1. cubic perovskite NbO₃Sr: LDA density of states within about 0.2 eV of the Fermi level 0.246 states/eV per atom
2. HfIn (Pm-3m): PBEsol density of states within about 0.2 eV of the Fermi level 1.261 states/eV per atom, mean Fermi velocity 3.794 10⁵ m/s
3. LaCu5 (P6/mmm), on the lattice of LaPd5: PBEsol (remark: doubtful) density of states within about 0.2 eV of the Fermi level 0.629 states/eV per atom
4. NbO₄V (Cmmm), -1.2% uniaxial deformation along [100]: PBEsol density of states within about 0.2 eV of the Fermi level 0.609 states/eV per atom, spin polarisation near the Fermi level 84.35 %, largest spin moment on one atom 1.503 μB, energy relative to the unstrained cell 2.544 meV/atom, uniaxial stress, positive in tension -5.469 GPa
5. hexagonal GST-124: WC density of states within about 0.2 eV of the Fermi level 0.302 states/eV per atom
6. Hf2TiSe3Te3, sheet, +0.5% biaxial strain in its plane: r2SCAN density of states within about 0.2 eV of the Fermi level 0.171 states/eV per atom
7. CoIrNi₂Si₄ (Pm), (001) in-plane biaxial strain of +2.4%, no out-of-plane cell relaxation: PBEsol density of states within about 0.2 eV of the Fermi level 0.364 states/eV per atom, energy relative to the unstrained cell 19.25 meV/atom, mean in-plane stress, positive in tension 9.980 GPa
8. C₅Nb₂Si₃ (R3m), -2% uniaxial deformation along [0001]: PBE density of states within about 0.2 eV of the Fermi level 0.336 states/eV per atom
9. N₂TaV (Imm2): SCAN density of states within about 0.2 eV of the Fermi level 0.071 states/eV per atom
10. Bi₃N₅ (Imm2): LDA density of states within about 0.2 eV of the Fermi level 0.252 states/eV per atom
11. hafnium(III) nitride (P6₃/mmc), pressure: 10 GPa: LAK density of states within about 0.2 eV of the Fermi level 0.239 states/eV per atom
12. Co₂Mn (P-3m1), under uniaxial strain of +2% in the [1-100] direction, other dimensions fixed: PBEsol density of states within about 0.2 eV of the Fermi level 1.605 states/eV per atom, mean Fermi velocity 2.752 10⁵ m/s, energy relative to the unstrained cell 6.560 meV/atom, uniaxial stress, positive in tension 10.36 GPa